Simulation summary

r2SCAN+U+rVV10 shifted to the HSE06 gap predicts that FePCl₈ (space group Pbcm, orthorhombic) has a static refractive index n(0) of 1.78, an ε_inf of 3.16, a refractive index at a wavelength of 589 nm of 1.83, a long-wavelength refractive-index anisotropy of 0.048, a Δn(589 nm) of 0.061 and a V_d of 20.
r2SCAN shifted to the HSE06 gap predicts that K3RuCl2F6 (space group P-3m1) has a static refractive index n(0) of 1.68, an ε_inf of 2.83, a refractive index at a wavelength of 589 nm of 2.22, a long-wavelength refractive-index anisotropy of 0.060, a Δn(589 nm) of 0.709 and an optical absorption edge at 1 μm⁻¹ (direct transitions only) of 2.10 eV.
r2SCAN shifted to the HSE06 gap predicts that Rb2KEuF6 (space group P21/c) has a static refractive index n(0) of 1.38, an ε_inf of 1.90, a refractive index at a wavelength of 589 nm of 1.38, a long-wavelength refractive-index anisotropy of 0.002, a Δn(589 nm) of 0.002 and a V_d of 130.
r2SCAN+rVV10 shifted to the HSE06 gap gives Pb6O4(BO3)(NO3) (space group Pmmn) a static refractive index n(0) of 2.13, an ε_inf of 4.52, a refractive index at a wavelength of 589 nm of 2.20, a long-wavelength refractive-index anisotropy of 0.135, a Δn(589 nm) of 0.158 and a V_d of 20.
r2SCAN+rVV10 shifted to the HSE06 gap gives C₂₀H₂₄Cl₄N₆Zn₂ (space group P-1, triclinic) a static refractive index n(0) of 1.74, an ε_inf of 3.02, a refractive index at a wavelength of 589 nm of 1.79, a long-wavelength refractive-index anisotropy of 0.240, a Δn(589 nm) of 0.294 and a V_d of 19.
r2SCAN shifted to the HSE06 gap gives cuspidine-type Al₂Nd₄O₉ a static refractive index n(0) of 1.84, an ε_inf of 3.40, a refractive index at a wavelength of 589 nm of 1.87, a long-wavelength refractive-index anisotropy of 0.021, a Δn(589 nm) of 0.022 and a V_d of 45.
r2SCAN+rVV10 shifted to the HSE06 gap predicts that CsSbCl₆ (space group C2/c, monoclinic) has a static refractive index n(0) of 1.82, an ε_inf of 3.30, a refractive index at a wavelength of 589 nm of 1.86, a long-wavelength refractive-index anisotropy of 0.008, a Δn(589 nm) of 0.011 and a V_d of 23.
r2SCAN shifted to the HSE06 gap predicts that InLi₂SbS₄ (space group P2/m, monoclinic) has a static refractive index n(0) of 2.91, an ε_inf of 8.45, a refractive index at a wavelength of 589 nm of 3.43, a long-wavelength refractive-index anisotropy of 0.169, a Δn(589 nm) of 0.620 and an optical absorption edge at 1 μm⁻¹ (direct transitions only) of 2.13 eV.
r2SCAN shifted to the HSE06 gap gives Sr3CrN4 (space group Pmn21) a static refractive index n(0) of 2.36, an ε_inf of 5.59, a refractive index at a wavelength of 589 nm of 2.58, a long-wavelength refractive-index anisotropy of 0.091, a Δn(589 nm) of 0.128 and an optical absorption edge at 1 μm⁻¹ (direct transitions only) of 2.68 eV.
r2SCAN+rVV10 shifted to the HSE06 gap gives NpCaNa₂Te₄ (space group P2/m, monoclinic) a static refractive index n(0) of 2.66, an ε_inf of 7.10, a refractive index at a wavelength of 589 nm of 2.83, a long-wavelength refractive-index anisotropy of 0.256, a Δn(589 nm) of 0.202 and an optical absorption edge at 1 μm⁻¹ (direct transitions only) of 1.54 eV.
r2SCAN+rVV10 shifted to the HSE06 gap gives Ga₂SeS₂ (space group I4₁md, tetragonal) a static refractive index n(0) of 2.31, an ε_inf of 5.35, a refractive index at a wavelength of 589 nm of 2.42, a long-wavelength refractive-index anisotropy of 0.013, a Δn(589 nm) of 0.007 and a V_d of 17.
r2SCAN+rVV10 shifted to the HSE06 gap predicts that CH₃ClN₄O₄ (space group P2₁/c, monoclinic) has a static refractive index n(0) of 1.64, an ε_inf of 2.69, a refractive index at a wavelength of 589 nm of 1.66, a long-wavelength refractive-index anisotropy of 0.155, a Δn(589 nm) of 0.162 and a V_d of 61.
r2SCAN+rVV10 shifted to the HSE06 gap predicts that washing soda (Na₂CO₃·10H₂O) has a static refractive index n(0) of 1.44, an ε_inf of 2.07, a refractive index at a wavelength of 589 nm of 1.45, a long-wavelength refractive-index anisotropy of 0.033, a Δn(589 nm) of 0.035 and a V_d of 78. In the lab, it shows a refractive index of 1.425 (monoclinic, single value).
r2SCAN shifted to the HSE06 gap predicts that La₂O₄ (space group C2/m, monoclinic) has a static refractive index n(0) of 1.97, an ε_inf of 3.88, a refractive index at a wavelength of 589 nm of 2.00, a long-wavelength refractive-index anisotropy of 0.097, a Δn(589 nm) of 0.099 and a V_d of 41.
r2SCAN+U shifted to the HSE06 gap gives MnTe₆O₁₃ (space group R-3, rhombohedral) a static refractive index n(0) of 2.17, an ε_inf of 4.70, a refractive index at a wavelength of 589 nm of 2.25, a long-wavelength refractive-index anisotropy of 0.074, a Δn(589 nm) of 0.089 and a V_d of 20.
r2SCAN+rVV10 shifted to the HSE06 gap predicts that InLaTe₂ (space group R3m, rhombohedral) has a static refractive index n(0) of 3.13, an ε_inf of 9.78, a refractive index at a wavelength of 589 nm of 4.00, a long-wavelength refractive-index anisotropy of 0.243, a Δn(589 nm) of 0.616 and an optical absorption edge at 1 μm⁻¹ (direct transitions only) of 1.86 eV.
r2SCAN+rVV10 shifted to the HSE06 gap predicts that CsAtCl₆ (space group R-3m, rhombohedral) has a static refractive index n(0) of 2.10, an ε_inf of 4.43, a refractive index at a wavelength of 589 nm of 2.25, a long-wavelength refractive-index anisotropy of 0.070, a Δn(589 nm) of 0.086 and a V_d of 9.2.
r2SCAN+U shifted to the HSE06 gap gives MnLaGeO₅ (space group P-1, triclinic) a static refractive index n(0) of 1.98, an ε_inf of 3.94, a refractive index at a wavelength of 589 nm of 2.04, a long-wavelength refractive-index anisotropy of 0.170, a Δn(589 nm) of 0.206 and a V_d of 24.
r2SCAN+rVV10 shifted to the HSE06 gap predicts that KTl2AuO2 (space group Pnnm) has a static refractive index n(0) of 2.49, an ε_inf of 6.22, a refractive index at a wavelength of 589 nm of 2.76, a long-wavelength refractive-index anisotropy of 0.129, a Δn(589 nm) of 0.320 and an optical absorption edge at 1 μm⁻¹ (direct transitions only) of 1.36 eV.
r2SCAN shifted to the HSE06 gap predicts that WNd₆O₁₂ (space group R-3, rhombohedral) has a static refractive index n(0) of 2.05, an ε_inf of 4.19, a refractive index at a wavelength of 589 nm of 2.09, a long-wavelength refractive-index anisotropy of 0.039, a Δn(589 nm) of 0.042 and a V_d of 30.
r2SCAN+rVV10 shifted to the HSE06 gap gives Cu₂K₃RbP₂ (space group Pm, monoclinic) a static refractive index n(0) of 2.42, an ε_inf of 5.85, a refractive index at a wavelength of 589 nm of 2.84, a long-wavelength refractive-index anisotropy of 0.390, a Δn(589 nm) of 0.793 and an optical absorption edge at 1 μm⁻¹ (direct transitions only) of 2.23 eV.
r2SCAN+U+rVV10 shifted to the HSE06 gap gives Cs2WCl4F2 (space group C2/m) a static refractive index n(0) of 1.80, an ε_inf of 3.23, a refractive index at a wavelength of 589 nm of 1.84, a long-wavelength refractive-index anisotropy of 0.127, a Δn(589 nm) of 0.153 and an optical absorption edge at 1 μm⁻¹ (direct transitions only) of 3.53 eV.
r2SCAN shifted to the HSE06 gap gives BaReN3 (space group C2/c) a static refractive index n(0) of 2.43, an ε_inf of 5.90, a refractive index at a wavelength of 589 nm of 2.62, a long-wavelength refractive-index anisotropy of 0.166, a Δn(589 nm) of 0.214 and a V_d of 8.0.
r2SCAN+U+rVV10 shifted to the HSE06 gap gives CrHoBr₆ (space group C2, monoclinic) a static refractive index n(0) of 2.00, an ε_inf of 4.00, a refractive index at a wavelength of 589 nm of 2.08, a long-wavelength refractive-index anisotropy of 0.044, a Δn(589 nm) of 0.054 and a V_d of 14.